| Crystal | Symmetry | Case | Method | DD-RSH-CAM conduction band offset relative to GaN [eV] | DD-RSH-CAM valence band offset (hole barrier from GaN) [eV] | Limiting band offset for confining carriers in GaN (DD-RSH-CAM) [eV] |
|---|---|---|---|---|---|---|
| (110) orthorhombic ZnGa2GeN4 surface | Pmn2_1, orthorhombic | against: GaN | band alignment in DD-RSH-CAM (as a correction to r²SCAN+rVV10) | -0.01 | 0.07 | -0.01 |